Computed values

hydroxylated α-cristobalite SiO2(101) with 4.9 single silanols per nm², reaction O-Mg(C5H5)* + O3 → O-Mg(C5H5O3)* (oxidant's insertion; following O-H* + MgCp2 → O-Mg(C5H5)* + CpH; the grafted Mg is bonded to one O and one OH of the surface), lateral cell area of 1.63 nm² by RPBE//r²SCAN+rVV10 (remark: not checked against measurements; a barrierless path may exist; a higher saddle may lie on the way; a spin crossing wasn't calculated; one determinant describes ozone poorly; other bonds change too; the saddle covers only part of the step; the saddle may be that of another motion) => ΔE‡ (from the start of the path) -0.03 eV, energy of the transition state above the separated reactants -1.30 eV